First-principles data

| Formula | Case | Theory | Remark | Result |
|---|---|---|---|---|
| a-InGaZnO4 model prepared by cooling at 270 K/ps | O atom (bonded to 2 In and 1 Ga; 3.26 Å from the defect) at an O vacancy holding one H (charge +1; as H on metal; the missing O was bonded to 2 In and 2 Zn; nearest metals Zn at 1.7 Å, Zn at 2.0 Å, In at 2.1 Å, In at 3.0 Å and In at 3.5 Å) | r²SCAN | such values missed their lab check; a learned potential made the glass | NQCC C_Q for ¹⁷O 4.75 MHz; ηQ 0.33 |
| amorphous In-Ga-Zn-O (In:Ga:Zn = 10:1:1) | O atom (bonded to 4 In at 2.11 to 2.29 Å), defect-free, quenched sample 2 | LAK on r2SCAN geometries | such values missed their lab check; a learned potential made the glass | NQCC C_Q for ¹⁷O 2.10 MHz |
| amorphous In-Ga-Zn-O (In:Ga:Zn = 4:2:3) | O atom (bonded to 1 In, 1 Ga and 2 Zn at 1.85 to 2.28 Å), defect-free, quenched sample 5 | r²SCAN | such values missed their lab check; a learned potential made the glass | NQCC C_Q for ¹⁷O 2.75 MHz; ηQ 0.29 |
| amorphous In-Ga-Zn-O (In:Ga:Zn = 1:2:1) | O atom (bonded to 1 In, 2 Ga and 1 Zn; 3.30 Å from the defect) at interstitial H (charge -1; as a hydroxyl; nearest metals Ga at 2.5 Å, Ga at 2.6 Å, Ga at 2.9 Å, Ga at 3.0 Å and Zn at 3.2 Å) | HSE06 on r2SCAN geometries | such values missed their lab check; a learned potential made the glass; metals trap two of the electrons, and in HSE06 such forms are almost never as stable as charge +1 | NQCC C_Q for ¹⁷O 3.11 MHz |
| amorphous In-Ga-Zn-O (In:Ga:Zn = 1:3:2) | O atom (bonded to 2 Ga and 1 Zn; 3.35 Å from the defect) at interstitial H (charge -1; as a hydroxyl; nearest metals Ga at 2.4 Å, Zn at 2.5 Å, Zn at 2.5 Å, Zn at 2.7 Å and Ga at 2.7 Å) | r²SCAN | such values missed their lab check; a learned potential made the glass; metals trap two of the electrons, and in HSE06 such forms are almost never as stable as charge +1; includes a lasting rearrangement of the glass | NQCC C_Q for ¹⁷O 5.29 MHz; ηQ 0.58 |
| amorphous In-Ga-Zn-O (In:Ga:Zn = 3:1:1) | O atom (bonded to 1 In, 2 Ga and 1 Zn at 1.89 to 2.21 Å), defect-free, quenched sample 4 | r²SCAN | such values missed their lab check; a learned potential made the glass | NQCC C_Q for ¹⁷O -3.15 MHz; ηQ 0.21 |
| amorphous In-Ga-Zn-O (In:Ga:Zn = 2:1:1) | O atom (bonded to 2 In and 1 Ga; 4.00 Å from the defect) at interstitial H (charge -1; as H on metal; nearest metals In at 1.9 Å, In at 1.9 Å, In at 2.9 Å, Zn at 3.3 Å and Ga at 3.4 Å) | r²SCAN | such values missed their lab check; a learned potential made the glass; usually not the lowest form at this charge | NQCC C_Q for ¹⁷O 5.07 MHz; ηQ 0.47 |
| amorphous In-Ga-Zn-O (In:Ga:Zn = 2:2:1) | O atom (of a hydroxyl; neighbours In at 2.24 Å (which has 5 O), In at 2.25 Å (6 O), In at 2.37 Å (6 O); H at 0.993 Å; 0.99 Å from the defect) at interstitial H (charge -1; as a hydroxyl; nearest metals In at 2.6 Å, In at 2.8 Å, In at 2.9 Å, Ga at 3.0 Å and In at 3.1 Å) | r²SCAN | such values missed their lab check; a learned potential made the glass; the structure isn't a minimum in HSE06; metals trap two of the electrons, and in HSE06 such forms are almost never as stable as charge +1; includes a lasting rearrangement of the glass; the sign means little, as η is near 1 | NQCC C_Q for ¹⁷O 5.30 MHz; ηQ 0.89 |
| Ga2O3 in the amorphous state | O atom (bonded to 3 Ga; 2.34 Å from the defect) at an O vacancy (charge +2; the missing O was bonded to 3 Ga; nearest metals Ga at 2.6 Å, Ga at 2.8 Å, Ga at 2.8 Å, Ga at 3.0 Å and Ga at 3.2 Å) | r²SCAN | such values missed their lab check; a learned potential made the glass | NQCC C_Q for ¹⁷O 6.12 MHz; ηQ 0.32 |
| amorphous InGaO_x (In/Ga = 3/1) | O atom (bonded to 3 In; 2.66 Å from the defect) at an O vacancy (charge 0; the missing O was bonded to 2 In and 1 Ga; nearest metals Ga at 1.6 Å, In at 2.0 Å, In at 2.6 Å, In at 2.9 Å and In at 3.7 Å) | r²SCAN | such values missed their lab check; a learned potential made the glass | NQCC C_Q for ¹⁷O 3.66 MHz; ηQ 0.73 |
| amorphous In-Ga-Zn-O (In:Ga:Zn = 2:1:3) | O atom (bonded to 2 In and 2 Zn; 2.83 Å from the defect) at an O vacancy holding one H (charge -1; as H on metal; the missing O was bonded to 1 In, 1 Ga and 2 Zn; nearest metals In at 1.9 Å, Ga at 1.9 Å, Zn at 2.4 Å, Zn at 2.4 Å and Zn at 3.4 Å) | HSE06 on r2SCAN geometries | such values missed their lab check; a learned potential made the glass; it may ionize in a larger cell; metals trap two of the electrons, and in HSE06 such forms are almost never as stable as charge +1 | NQCC C_Q for ¹⁷O 4.83 MHz |